Computed values

Within r2SCAN+rVV10, GaN(0001), with OH on three in four of the top Ga atoms and H2O on the rest, after adsorbing 3.8 HF per nm² (1.05 nm² cell) (remark: a rebuilt layer, which a real surface needn't reach; the polar slab has an unscreened field; the starting surface has a lower form) is found to have a highest occupied level of the slab's upper half (relative to vacuum) of -7.35 eV and a lowest unoccupied level of the slab's upper half (relative to vacuum) of -3.74 eV.